Calculated properties

* LiS (space group Fmmm, No. 69): r2SCAN mean electron mass 0.58 m_e
* Ca2Pb4Se3S3 (space group Pmmm): r2SCAN mean electron mass 0.29 m_e
* Cu₄Sr₄SOSe₂F₄ (space group I4mm, No. 107): HSE06 mean electron mass 0.36 m_e
* CaMg3F8 (space group Pm-3m): HSE06 mean electron mass 0.51 m_e
* BeCsBr₃ (space group Cmc2₁, No. 36): PBEsol mean electron mass 0.34 m_e
* CrTl₂AgCl₆ (space group C2/m, No. 12): PBEsol (remark: doubtful) mean electron mass 0.80 m_e
* Ga₃In₂Sc₂N₇ (space group Cm, No. 8): BEEF-vdW mean electron mass 0.18 m_e
* BaMgY2O5 (space group Immm): mBEEF mean electron mass 0.76 m_e